When tetragonal TiPd4Zn3 (#139) is calculated with r²SCAN, the net moment is 0.00 μB/atom.

We ran HSE06 on orthorhombic CdSiAsP (#24) and found that its theoretical band gap is 1.83 eV.

We ran HSEsol on tetragonal Cs16Ag7Bi8InBr48 (#87) and found that its net moment is 0.00 μB/atom.

We ran r²SCAN on CuAuGa2O4 (P-6m2) and found that its shear modulus is 63 GPa and its Young's modulus is 169 GPa.

When the (11-23) facet of rhombohedral VMnCo3Si (#160) is calculated with r²SCAN, the surface energy is 2.31 J/m2.

When cubic Ti8IrPt7Ge8 (#216) is calculated with r²SCAN, the bulk modulus is 169 GPa.

We ran r²SCAN on Nb4N5 (I4/m) and found that its resistivity times mean free path is 15.2 10⁻¹⁶ Ω m², its resistivity times mean free path, along the best axis is 7.1 10⁻¹⁶ Ω m², its resistivity times mean free path, along the worst axis is 35.5 10⁻¹⁶ Ω m² and its spin polarisation of the current, negative for the minority spin is 0.00 %.

We ran r²SCAN on orthorhombic La3Cu4Sn4 (#71) and found that its energy of formation is -0.59 eV/atom.

When Sc6B8NF (P3m1) is calculated with r²SCAN, the bulk modulus is 174 GPa.

When the (100) facet of cubic Ca3NF3 (#221) is calculated with r²SCAN+rVV10, the surface energy is 0.70 J/m2.

We ran r²SCAN on Zr2Ge2SbTe (Pmma) and found that its energy of formation is -0.76 eV/atom.

When Na26Li2Mg24RhBi25 (P2) is calculated with r²SCAN+rVV10 (remark: the magnetic order is undecided), the largest atomic moment is 0.77 μB, the magnetisation is 0.01 T, the size of the spin polarisation at Fermi level is 0.00 % and the lead of parallel spins over the best other order is 0.0 meV per magnetic atom.

When the (111) surface of Nb3Ir (Pm-3n) is calculated with r²SCAN, the work function is 3.81 eV.

We ran r²SCAN+rVV10 on orthorhombic ordered InSb0.75P0.25 (#25) and found that its density is 5.52 g/cm³, its energy above competing phases is 25 meV/atom, its cohesive energy is 3.03 eV/atom and its states at Fermi level is 0.00 per eV per atom.

When orthorhombic Zn2SnSiN4 (#31) is calculated with HSE06, the theoretical band gap is 2.59 eV.

When tetragonal CdGa2SiAs4 (#121) is calculated with r²SCAN, the shear modulus is 41 GPa and the Young's modulus is 103 GPa.